First-principles data

Crystal & Method & Remark & Result \\
\hline
tetragonal InGaAs2(001) [zincblende (100)] on cubic MgSe(100) & r2SCAN+rVV10 with HSE06 band edges & - & valence offset (film less substrate) 1.43 eV; conduction offset (film less substrate) -0.55 eV \\
hexagonal Ba4Ta2O9(10-12) on zircon-type ZrSiO4(100) & r2SCAN+rVV10 with HSE06 band edges & - & valence offset (film less substrate) 2.07 eV; conduction offset (film less substrate) 1.18 eV \\
β-Ga2O3(-201) with a ScB12 overlayer & DFT-r2SCAN & - & interface energy -1.25 J/m² \\
crystalline NbTiN2 electrode on a-HfSiO4, with 4.5 O/nm² at the interface & r2SCAN with HSE06 band edges & a learned potential made the glass; doubtful & hole barrier 3.597 eV \\